Calculated properties

HfCoNiSi2 in P4/nmm, (100) surface, 5.5 Å film by r²SCAN → E_surf 2.6 J m-2
(0001)-oriented hexagonal sodium antimonide surface in P63/mmc, No. 194, 14.2 Å thick film by revPBE (remark: doubtful: it includes the strain energy of another functional's geometry) → E_surf 0.2 J m-2
(100)-oriented MgZn2O3 surface in Cmc21, No. 36, 14.6 Å thick film by GGA-PBEsol → E_surf 1.1 J m-2
bcc Fe in Im-3m, (001) surface, 11.3 Å film by PET-OMat-S (machine-learned potential) → E_surf 2.7 J m-2; vs experiment: Fe (Im-3m): mean surface energy 2.1 J/m² (generally measured just below the melting point)
(001)-oriented RuRh surface in C2/m, No. 12, 4.6 Å thick film by PET-MAD-S 1.6 (machine-learned potential) → E_surf 2.7 J m-2
WMo in Imma, (001) surface, 4.5 Å film by PET-OMat-S (machine-learned potential) → E_surf 2.8 J m-2
ScBN2 in C2/m, (001) surface, 4.9 Å film by GGA-PBE → E_surf 0.4 J m-2
(100)-oriented beta-tin surface in I41/amd, No. 141, 11.9 Å thick film by GGA-PBEsol (remark: doubtful: it includes the strain energy of another functional's geometry) → E_surf 0.5 J m-2; vs experiment: Sn (I41/amd): mean surface energy 0.68 J/m² (polycrystal)
(11-20)-oriented Ti2CN surface in R-3m, No. 166, 6.1 Å thick film by PET-OMat-S (machine-learned potential) → E_surf 3.0 J m-2
(11-20)-oriented Sn2CSi surface in P3m1, No. 156, 3.9 Å thick film by SevenNet-l3i5 (machine-learned potential) → E_surf 0.6 J m-2
(100)-oriented ordered CdS0.5Se0.5 surface in Pmn21, No. 31, 8.4 Å thick film by GGA-PBEsol → E_surf 0.4 J m-2
Ag2CuSn in Pmmn, (100) surface, 7.1 Å film by PET-OMat-S (machine-learned potential) → E_surf 0.7 J m-2